compound; symmetry; case; theory; density of states within about 0.4 eV of the Fermi level [states/eV per atom]; spin polarisation near the Fermi level [%]; net spin moment of the cell [μB]; largest spin moment on one atom [μB]
Ba3Fe2InO9; No. 164; Mn_{Fe}, substituted fraction x = 1/4; HSE06 hybrid DFT; 0.066; 82.62; 13; 3.531